First-principles data

Formula; System; Functional; Remark; Lower bound on log10 of the TiSi₂(001):SiO₂ uptake-rate ratio at 150 °C; log10(r_TiSi₂(001)/r_SiO₂) upper bound (150 °C)
clean C54-type TiSi₂(001) in comparison with amorphous SiO₂ at a surface OH concentration of 4.1 per nm²; initial uptake of dichlorobis(cyclopentadienyl)hafnium with no inhibitor, precursor partial pressure 10 Pa; transition-state theory on r²SCAN+rVV10 (no better than guessing on published processes); "this method missed its lab check on sticking probabilities; first steps on ideal surfaces, not a film's selectivity; one patch of a glass that a learned potential made; the limits are for a further step that takes 1 s or no time; the reference surface relaxed to a lower form; the slab has a lower form; this approach missed its lab check on selectivity; uptake on SiO2 may be too low; uptake on TiSi2(001) may be too high"; 0.0; 2.0